formula; space group; system; theory; remark; result
MgSnO3; -; (0001) film, about 10 Å thick; PBE; -; ionization energy 6.09 eV
Sc2TaNbO8; Cm; -; MACE-MPA-0 (machine-learned potential); -; volume 13.1 A^3/atom
HfNi4As2; P42/mnm; (001) surface, 3.8 Å film; revPBE; doubtful: it includes the strain energy of another functional's geometry; specific surface energy 1.33 J m-2
In2AlP3; P3m1, #156; -; PBE; -; "unit-cell parameter a 4.101 Å; c-axis lattice parameter 10.06 Å"
(111) Mg2OsH6 surface; Fm-3m, #225; 11.5 Å thick; PBEsol; -; specific surface energy 0.55 J m-2
SrAuSi3; I4mm, #107; -; r2SCAN; -; DOS within ~0.4 eV of EF 0.244 states/eV per atom
ordered Rb0.5K0.5H; R-3m, #166; V(Rb)×, 28 atoms per supercell; PBE; -; "average outward breathing displacement of the defect's nearest neighbours 0.242 Å; maximum displacement of a host atom from its unrelaxed position 0.242 Å"
CoNiSi4; P4/mmm, #123; In(Si), biaxial ε∥ = -1% on (001), doping level 1/16; PET-OMat-S (machine-learned potential); -; ΔE_sub 1.70 eV